Q: What does DD-PBE0 on HSE06 geometries give for Ga on Si's site next to Te on Si's site in diamond cubic Si (space group Fd-3m) (charge 0, spin 1/2, about C3v symmetry, nucleus: Te with 3 Si at 2.61 to 2.62 Å and 1 Ga at 2.72 Å, part of the defect, 2.61 Å from the atom with the most spin) (remark: the cell is far too small for this state; sensitive to the k-mesh; the isotropic part lacks core polarization)?
A: The A_iso(¹²⁵Te) is -2134 MHz and the anisotropic ¹²⁵Te hyperfine constant b (A∥ = a + 2b) is -23.7 MHz.